compound, method, shortest distance across [Å], interface dipole [eV]
cubic SmRh(110)/orthorhombic SrZrO3(001) interface, r²SCAN+rVV10, 2.20, 0.139
hexagonal TiSe(10-10)/tetragonal Bi2O2Te(112) interface, r²SCAN+rVV10, 2.81, -0.237
"hexagonal Ru(0001)/cubic InP(110) interface, fit 4", r²SCAN+rVV10, 2.24, 0.731
orthorhombic Cr3C2(001)/cubic CuI(110) interface, r²SCAN+rVV10, 2.03, 0.918